Simulation summary

At the vdW-DF2 level, a Cd-for-Sn substitution (Cd(Sn)) in SnMn3Ge2 (space group #191) (substitution level 1/6) (remark: doubtful: it includes the strain energy of another functional's geometry) shows a substitutional energy of 0.64 eV.
At the HSE06 level, W substituting for Al in AgAlO2 (space group P63/mmc) (1 in 8) shows a calculated largest energy gap near the Fermi level of 1.848 eV, a calculated highest occupied to lowest unoccupied eigenvalue gap of 0.081 eV, a net magnetic moment of the simulation cell (spin only) of 2.999 Bohr magnetons and a largest single-site spin moment (m_max) of 2.020 Bohr magnetons. Experimentally, undoped AgAlO2 (β, cristobalite type) has a band gap of 2.95 eV.
According to LDA, PdZr2Sb3 (space group #115) has an average DOS within approximately ±0.4 eV of the Fermi level of 0.546 states/eV per atom.
At the r2SCAN level, a Pb-for-Bi substitution (Pb(Bi)) in Bi2In2Sr2As (space group #12) (substitution level 1/8) shows an average DOS within approximately ±0.4 eV of the Fermi level of 0.307 states/eV per atom.
According to PBEsol, L21 InCu2Ti has an average DOS within approximately ±0.4 eV of the Fermi level of 0.511 states/eV per atom.
At the MS-PBEl level, a Bi-for-Te substitution (Bi(Te)) (site 2 of 2) in SnPb4Se2Te3 (space group #12) (substitution level 1/9) (remark: doubtful: the cells may differ in a second way, such as a distortion that only some of them made, so their differences needn't come from the stated change) shows a calculated largest energy gap near the Fermi level of 0.360 eV.
At the SevenNet-l3i5 (machine-learned potential) level, an Y-for-La substitution (Y(La)) in Al4GaAu3La2 (space group #21) (substitution level 1/6) shows a substitutional energy of 0.36 eV.
According to HSEsol, a 2D sheet of InClBr2 (space group #5) (N = 3 layers) has an electron affinity (EA) of 4.19 eV.
According to TASK, a sheet of TiSn2TaS8 has an average DOS within approximately ±0.4 eV of the Fermi level of 0.198 states/eV per atom.
According to HSE06, neutral antisite Te on the Cd sublattice (Te(Cd)) (site 2 of 3) in CdPbSeTe (space group #1) (vs. pure elements, 36 atoms/cell) (remark: doubtful: it includes the strain energy of another functional's geometry) has a defect formation energy of 1.87 eV.
According to LDA, Zn3Rb6PTe5 (space group #1) (intermediate defect pair) (remark: doubtful: it includes the strain energy of another functional's geometry) has an E_int of the pair (< 0 for attraction) of -0.063 eV.
At the rVV10 level, PtTeSe3S (space group #1) shows a volume of 24.9 Å^3/atom.